Computed values

We ran optB88-vdW//rev-vdW-DF2 on CH2CNH adsorbed on the (010) surface of NiSi with mixed Ni/Si termination (lattice parameters b < a < c) (remark: the same calculation in rev-vdW-DF2 missed its lab check on binding energies) and found that its adsorption free energy in the harmonic approximation at 200 °C and 10 Pa is -1.36 eV, its adsorption free energy in the harmonic approximation at 300 °C and 10 Pa is -1.07 eV and its adsorption free energy in the harmonic approximation at 400 °C and 10 Pa is -0.79 eV.
When Zr(CH3O)(MeCp)2(CH3) adsorbed on Si-terminated ZrSi2(021) (axes c < a < b) is calculated with optB88-vdW//rev-vdW-DF2 (remark: the same calculation in rev-vdW-DF2 missed its lab check on binding energies), the adsorption free energy in the harmonic approximation at 200 °C and 10 Pa is 0.06 eV, the adsorption free energy in the harmonic approximation at 300 °C and 10 Pa is 0.37 eV and the adsorption free energy in the harmonic approximation at 400 °C and 10 Pa is 0.68 eV.